crystal  symmetry  case  theory  result
trigonal As2 Ga3 In3 Sb4  P3m1  point defect As_Ga⁰ (site 1 of 3), relative to the pure elements, supercell of 36 atoms  r2SCAN+D4  formation energy 1.65 eV
Na2Li2PbSb2  -  (10-11) film, about 8 Å thick (on the ordered crystal's own axes), with Cu for the outermost Li  GGA-PBEsol  electron affinity 3.56 eV
Na2UTe2O10  C2/m  neutral O vacancy (site 4 of 5), 30-atom cell, from the pure elements  r²SCAN  formation energy 1.80 eV
trigonal In2 Mg1 Rh3(10-10) slab  P-3m1  7.7 Å slab  r2SCAN+SOC  density of states N(E) averaged over approximately EF ± 0.2 eV 0.424 states/eV per atom
rhombohedral Fe7 Rh1  R-3m  point defect V_Rh⁰, Fe-rich case, periodic cell with 32 atoms  r²SCAN  formation energy 2.03 eV
monoclinic Au1 Bi1 Ca1 Se3(010) slab  P21/m  6.0 Å slab  GW (G0W0 from PBEsol)  calculated Eg (direct) 3.222 eV
monoclinic Ga1 Mg6 Zn1  C2/m  point defect Mg_Zn⁰, 32 atoms/cell  r2SCAN+SOC  density of states N(E) averaged over approximately EF ± 0.4 eV 0.360 states/eV per atom
cubic Ag1 Sc1 Zn2  F-43m  -  GGA-PBEsol  volume 16.2 Å3/atom